{"formula": "tetragonal intermetallic GdPaRu2", "sg": "#123", "xc": "r2SCAN", "abs(C_Q) for Ru [MHz]": 18.8, "position of the highest-frequency peak in the ruthenium NQR spectrum [MHz]": 5.65}
{"formula": "monoclinic intermetallic Ni4IrPt3", "sg": "#12", "xc": "r2SCAN", "Ir magnetic moment [μB]": 0.84}
{"formula": "trigonal intermetallic Pd4Cu3Al2", "sg": "#164", "xc": "r2SCAN", "average Bader volume of Pd [Å3]": 18.2, "average Bader volume of Cu [Å3]": 11.8, "average Bader volume of Al [Å3]": 6.2}
{"formula": "orthorhombic LuFeO3", "sg": "Pnma", "xc": "r2SCAN+U", "hole mass along the a-axis [m_0]": 2.4, "m_h* along c [m_0]": 3.0, "m*_h,b [m_0]": 8.2}
{"formula": "triclinic C20H32MnN6O12", "sg": "#2", "xc": "r2SCAN+rVV10", "carbon 2p occupation number per atom": 2.5, "centroid of the occupied C 2p PDOS (E_VBM = 0) [eV]": -6.65, "oxygen 2p occupation number per atom": 4.7, "centroid of the occupied O 2p PDOS (E_VBM = 0) [eV]": -5.13}
{"formula": "monoclinic barium cuprate", "sg": "#12", "xc": "r2SCAN+U", "E above hull [meV atom⁻¹]": 214, "density [g/cm^3]": 4.39}
{"formula": "triclinic C17H14Cl2O3", "sg": "#2", "xc": "r2SCAN + SOC", "r2SCAN-calculated gap including spin-orbit effects [eV]": 2.09}
{"formula": "orthorhombic strontium manganese hafnium selenide Sr2MnHfSe5", "sg": "#36", "xc": "r2SCAN+rVV10", "E above hull [meV atom⁻¹]": 29, "cohesive energy of the solid [eV per atom]": 4.82, "density [g/cm^3]": 5.74, "DFT+SOC formation energy [eV per atom]": -1.752}
{"formula": "CaAgMoCl6", "sg": "P-31c", "xc": "r2SCAN+U+rVV10", "formation energy per atom [eV per atom]": -1.6}
{"formula": "orthorhombic intermetallic CaZn", "sg": "#62", "xc": "r2SCAN", "real part ε_1 of the complex permittivity for 633 nm light": -11, "optical dielectric constant (imaginary part, 633 nm)": 7.9}
{"formula": "rhombohedral intermetallic La2Ni16In", "sg": "#160", "xc": "r2SCAN", "resistivity–mean free path product along the worst axis [×10⁻¹⁶ Ω m²]": 20.3, "spin polarization of the current [%]": 55}
{"formula": "trigonal intermetallic Mg3PtCu2", "sg": "#164", "xc": "r2SCAN", "platinum 5d occupation number per atom": 9.5, "mean energy of the filled platinum 5d states measured from the Fermi level [eV]": -3.43, "copper 3d occupation number per atom": 9.9, "mean energy of the filled copper 3d states measured from the Fermi level [eV]": -3.11}